| formula | case | functional | remark | energy relative to the bulk cubic (fluorite, Fm-3m) phase and free H2O at 0 K [meV per cation] |
|---|---|---|---|---|
| a free-standing (100) film of 6 cation layers cut from cubic (fluorite, Fm-3m) CeO2 | with 3 H2O taken up on each face per 29 Å² cell | r2SCAN+rVV10 | not checked against measurements | -101.3 |